| crystal | functional | remark | result |
|---|---|---|---|
| cubic SiGe(110) grown on hexagonal Ba4Ta2O9(0001) | r2SCAN+rVV10 | - | W_sep 0.96 J m⁻²; closest atomic contact across the interface 1.89 Å; interface dipole potential 3.97 eV |
| hexagonal Ni3N(0001) grown on rhombohedral SrNiF6(11-20) | r2SCAN+rVV10 | this method failed a lab check: work of separation | W_sep 2.21 J m⁻² |
| Cu(111) on a KMgF3(110) substrate | r2SCAN+rVV10 | this method failed a lab check: a work of adhesion's change between two substrates | W_sep 0.51 J m⁻²; adhesion work (no more than twice the surface energy of the metal) 0.51 J m⁻²; wetting angle 136 degrees |
| Re(0001) on a NbN(001) substrate | r2SCAN+rVV10 | - | W_sep 3.09 J m⁻²; adhesion work (no more than twice the surface energy of the metal) 3.09 J m⁻²; wetting angle 92 degrees; interface distance d_int 2.26 Å |
| orthorhombic SrSn(111) grown on orthorhombic LaRh(010) | r2SCAN+rVV10 | - | W_sep 1.14 J m⁻²; closest atomic contact across the interface 2.77 Å; contact potential across the interface 0.60 eV |
| R-3m PdCoO2(0001) on R-3c Al2O3(0001) | r2SCAN+rVV10 | this method failed a lab check: work of separation | W_sep 2.48 J m⁻² |
| cubic TmAu(111) grown on trigonal SrMg2As2(0001) | r2SCAN+rVV10 | this method failed a lab check: work of separation | W_sep 1.41 J m⁻² |
| cubic Cu(111) grown on cubic GaP(111)B | r2SCAN+rVV10 | this method failed a lab check: work of separation | W_sep 2.18 J m⁻² |
| cubic HfW2(100) grown on tetragonal Fe2B(001) | r2SCAN+rVV10 | - | W_sep 5.27 J m⁻²; closest atomic contact across the interface 2.26 Å; contact potential across the interface -1.40 eV |
| tetragonal TiAl3(001) grown on orthorhombic Bi2TeO6(010) | r2SCAN+rVV10 | this method failed a lab check: work of separation | W_sep 4.72 J m⁻² |
| P63/mmc Os(10-10) on P-3m1 La2O3(01-11) | r2SCAN+rVV10 | this method failed a lab check: work of separation | W_sep 1.56 J m⁻² |
| orthorhombic GeSe(001) grown on orthorhombic SrH2(100) | r2SCAN+rVV10 | - | W_sep 0.45 J m⁻²; closest atomic contact across the interface 1.66 Å; interface dipole potential 0.69 eV |
| hexagonal NbSe2(0001) grown on hexagonal LaZn5(0001) | r2SCAN+rVV10 | - | W_sep 1.49 J m⁻²; closest atomic contact across the interface 2.48 Å; contact potential across the interface 2.06 eV |
| monoclinic Ni3Sn4(001) grown on tetragonal CuInSe2(110) | r2SCAN+rVV10 | this method failed a lab check: work of separation | W_sep 0.96 J m⁻² |
| cubic ZrN(100) grown on cubic LuS(100) | r2SCAN+rVV10 | - | W_sep 1.10 J m⁻²; closest atomic contact across the interface 2.32 Å; contact potential across the interface -0.20 eV |
| orthorhombic ZrSi2(001) grown on trigonal Si3N4(10-10) | r2SCAN+rVV10 | this method failed a lab check: work of separation | W_sep 2.28 J m⁻² |
| Rh(111) on a LiF(110) substrate | r2SCAN+rVV10 | this method failed a lab check: a work of adhesion's change between two substrates | W_sep 0.71 J m⁻²; adhesion work (no more than twice the surface energy of the metal) 0.71 J m⁻²; wetting angle 137 degrees |
| cubic Mo(111) grown on hexagonal Ti3Al(0001) | r2SCAN+rVV10 | - | W_sep 4.40 J m⁻²; closest atomic contact across the interface 2.43 Å; contact potential across the interface -0.36 eV |
| cubic BeSe(110) grown on cubic RbGeI3(110) | r2SCAN+rVV10 | - | W_sep 0.24 J m⁻²; closest atomic contact across the interface 2.51 Å; interface dipole potential 0.20 eV |
| orthorhombic Pd3Te2(110) grown on rhombohedral SrUO4(01-12) | r2SCAN+rVV10 | this method failed a lab check: work of separation | W_sep 0.79 J m⁻² |
| cubic Mo(110) grown on orthorhombic RuAl2(001) | r2SCAN+rVV10 | this method failed a lab check: work of separation | W_sep 4.38 J m⁻² |
| hexagonal Mo2GaC(10-10) grown on orthorhombic YF3(010) | r2SCAN+rVV10 | this method failed a lab check: work of separation | W_sep 0.51 J m⁻² |
| Rh(001) on Al2O3(01−12) (corundum structure) | r2SCAN+rVV10 | this method failed a lab check: a work of adhesion's change between two substrates | W_sep 1.81 J m⁻²; adhesion work (no more than twice the surface energy of the metal) 1.81 J m⁻²; wetting angle 114 degrees |
| In(101) on a WSi2(101) substrate | r2SCAN+rVV10 | - | W_sep 1.66 J m⁻²; adhesion work (no more than twice the surface energy of the metal) 1.03 J m⁻²; wetting angle 0 degrees; interface distance d_int 2.26 Å |